Calculated properties

When the (110) surface of TaNbRu2 (P4/mmm) (6.4 Å film) is calculated with LDA, the electronic DOS in a window of about ±0.2 eV centered on the Fermi energy is 0.842 states/eV per atom.
When a (100) slab of orthorhombic AuCu (Pmmn) (5.6 Å thin film) is calculated with LDA, the electronic DOS in a window of about ±0.2 eV centered on the Fermi energy is 0.279 states/eV per atom.
When trigonal Sn₃C₂Ge (P3m1) is calculated with GGA-PBEsol, the electronic DOS in a window of about ±0.2 eV centered on the Fermi energy is 0.255 states/eV per atom.
We ran PBEsol+D3(BJ) on SnSi2CGe2 (Imm2) and found that its electronic DOS in a window of about ±0.2 eV centered on the Fermi energy is 0.228 states/eV per atom.
When a (10-10) slab of trigonal HfZr₂N₃ (P-3m1) (11.2 Å thin film) is calculated with LDA, the electronic DOS in a window of about ±0.2 eV centered on the Fermi energy is 0.382 states/eV per atom.
When a (010) slab of orthorhombic platinum silicide (7.2 Å thin film) is calculated with GGA-PBEsol, the electronic DOS in a window of about ±0.2 eV centered on the Fermi energy is 0.363 states/eV per atom.
We ran GGA-PBE on tetragonal RuIrZnSn (P4mm) and found that its electronic DOS in a window of about ±0.2 eV centered on the Fermi energy is 0.363 states/eV per atom and its average vF is 5.865 10⁵ m/s.
When a (001) slab of monoclinic Au₄Ag (C2/m) (12.3 Å thin film) is calculated with GGA-PBE, the electronic DOS in a window of about ±0.2 eV centered on the Fermi energy is 0.290 states/eV per atom.
When a (111) slab of antifluorite diiridium phosphide (6.5 Å thin film) is calculated with GGA-PBE, the electronic DOS in a window of about ±0.2 eV centered on the Fermi energy is 0.538 states/eV per atom.
When a (001) slab of orthorhombic Ta₂TiC₃ (Immm) (4.7 Å thin film) is calculated with r²SCAN, the electronic DOS in a window of about ±0.2 eV centered on the Fermi energy is 0.660 states/eV per atom.
When a (11-20) slab of hexagonal BaAu₂ (P6/mmm) (12.0 Å thin film) is calculated with LDA (remark: doubtful), the electronic DOS in a window of about ±0.2 eV centered on the Fermi energy is 0.262 states/eV per atom.
We ran GGA-PBE on a (010)-oriented film of CaSb₂ (calcium diantimonide) (ca. 9 Å thick, outermost calcium exchanged for europium) and found that its electronic DOS in a window of about ±0.2 eV centered on the Fermi energy is 0.688 states/eV per atom, its spin polarisation of the electronic states near the Fermi level is 31.05 % and its largest local magnetic moment (spin contribution) is 6.772 μB.
We ran revPBE on a (100) slab of cuprostibite (dicopper antimonide) (8.1 Å thin film) and found that its electronic DOS in a window of about ±0.2 eV centered on the Fermi energy is 0.384 states/eV per atom.
We ran LDA on a (11-20) slab of rhombohedral VSiC₂ (R3m) (7.7 Å thin film) and found that its electronic DOS in a window of about ±0.2 eV centered on the Fermi energy is 0.414 states/eV per atom.
We ran GGA-PBEsol on a (010) slab of monoclinic PdNiGe₂ (P2₁/m) (3.5 Å thin film) and found that its electronic DOS in a window of about ±0.2 eV centered on the Fermi energy is 0.597 states/eV per atom.
When the (110) surface of Mn2CdSi (P4/mmm) (7.7 Å film) is calculated with GGA-PBE, the electronic DOS in a window of about ±0.2 eV centered on the Fermi energy is 0.739 states/eV per atom, the spin polarisation of the electronic states near the Fermi level is -20.32 % and the largest local magnetic moment (spin contribution) is 2.785 μB.
We ran r²SCAN on a (010) slab of orthorhombic ZrMo₂N₃ (Cmc2₁) (15.0 Å thin film) and found that its electronic DOS in a window of about ±0.2 eV centered on the Fermi energy is 0.429 states/eV per atom.
We ran GGA-PBE on a (10-10) slab of hexagonal TaN (tantalum nitride) (P-62m) (7.5 Å thin film) and found that its electronic DOS in a window of about ±0.2 eV centered on the Fermi energy is 0.368 states/eV per atom.
When tetragonal CaMoS₂Cl (I-4m2) is calculated with GGA-PBE, the electronic DOS in a window of about ±0.2 eV centered on the Fermi energy is 0.548 states/eV per atom.
When a (11-20) slab of rhombohedral Si₂CGe (R3m) (5.0 Å thin film) is calculated with revPBE+D3(BJ), the electronic DOS in a window of about ±0.2 eV centered on the Fermi energy is 0.307 states/eV per atom.
We ran PW91 on a (110) slab of B2 nickel monoaluminide (18.2 Å thin film) and found that its electronic DOS in a window of about ±0.2 eV centered on the Fermi energy is 0.465 states/eV per atom.
When orthorhombic MnCoPdNi (Pmm2) is calculated with GGA-PBEsol (remark: doubtful), the electronic DOS in a window of about ±0.2 eV centered on the Fermi energy is 0.863 states/eV per atom.
When a (010)-oriented film of Cu₂Al₃ (~9 Å thick ({331} of the parent cubic lattice), outermost Al replaced by Sn) is calculated with optB88-vdW, the electronic DOS in a window of about ±0.2 eV centered on the Fermi energy is 0.355 states/eV per atom.
We ran r²SCAN on B1 niobium carbide and found that its electronic DOS in a window of about ±0.2 eV centered on the Fermi energy is 0.345 states/eV per atom and its average vF is 8.575 10⁵ m/s.
When a (001) slab of monoclinic Nb₃Mo₄ (C2/m) (7.1 Å thin film) is calculated with PBE+rVV10L, the electronic DOS in a window of about ±0.2 eV centered on the Fermi energy is 1.050 states/eV per atom.
We ran GGA-PBEsol on alpha-Ta2C (P-3m1) and found that its electronic DOS in a window of about ±0.2 eV centered on the Fermi energy is 0.233 states/eV per atom and its average vF is 4.379 10⁵ m/s.
When a (010) slab of orthorhombic CoPtGeSi (Pmc2₁) (18.1 Å thin film) is calculated with r²SCAN, the electronic DOS in a window of about ±0.2 eV centered on the Fermi energy is 0.289 states/eV per atom.
We ran GGA-PBE on a (110) slab of tetragonal TiNbRu₂ (P4/mmm) (4.3 Å thin film) and found that its electronic DOS in a window of about ±0.2 eV centered on the Fermi energy is 0.816 states/eV per atom.
We ran WC on a (100) slab of orthorhombic TaWN₂ (Pmn2₁) (6.1 Å thin film) and found that its electronic DOS in a window of about ±0.2 eV centered on the Fermi energy is 0.335 states/eV per atom.
When a (001) slab of β-MoNi₄ (5.3 Å thin film) is calculated with GGA-PBEsol, the electronic DOS in a window of about ±0.2 eV centered on the Fermi energy is 1.108 states/eV per atom.
When trigonal ZrSeTe (P3m1) is calculated with LDA, the electronic DOS in a window of about ±0.2 eV centered on the Fermi energy is 0.241 states/eV per atom and the average vF is 4.324 10⁵ m/s.
When a (10-10) slab of hexagonal TiPdGe (P-62m) (15.1 Å thin film) is calculated with GGA-PBE, the electronic DOS in a window of about ±0.2 eV centered on the Fermi energy is 0.722 states/eV per atom.